r2SCAN+rVV10 predicts that Cs3LaV2O8 in #164 has a net magnetic moment μ of 0.00 μB/atom.